Computed values

Q: What does HSE06 hybrid DFT give for Ga4Ni4Ru3FeMn4 (P-43m, #215)?
A: The mean density of states in a window of roughly ±0.4 eV centred on E_F is 0.422 states/eV per atom, the spin polarisation near the Fermi level is -18.73 % and the highest spin magnetic moment among all atomic sites is 3.914 μ_B.